Formula & Space group & Case & Method & Ionization potential [eV] \\
\hline
InAl$_2$P$_2$As(11$\bar{2}$0) slab & P3m1 & 4.0 Å thin film & PBEsol & 5.7 \\